Computed values

formula	symmetry	theory	magnetic moment [μB per atom]
BaP$_2$O$_6$	C2	DFT (r2SCAN)	0.00
YAgO2	R-3m	r2SCANh	0.00
K$_3$Si$_2$F$_{11}$	Cmme	r2SCAN+rVV10	0.00
SrEuBe$_2$Si$_2$	P$\bar{3}$m1	DFT (r2SCAN)	1.18